Computed values

According to DFT (r2SCAN), LaIrSi₂ (space group #166) has a plasma frequency of 3.46 eV, an rms Fermi velocity ⟨v_F²⟩^(1/2) of 5.03 ×10⁵ m/s, a ρ·λ of 21.5 ×10⁻¹⁶ Ω m², a minimum plasma frequency of 2.79 eV, a maximum Drude plasma frequency of 3.75 eV and a ρλ product along the best axis of 18.8 ×10⁻¹⁶ Ω m².